First-principles data

crystal  symmetry  theory  result
Sn16MoGe15Si31As  #1  r²SCAN  bulk modulus 71 GPa
Ta16Ca7PoO48  #6  r²SCANh  volume 13 Å³/atom
ScBaN3  #67  r²SCAN+rVV10  volume 16 Å³/atom
Tl3In2AlSe6  I4/mcm  HSE06  calculated band gap 1.1 eV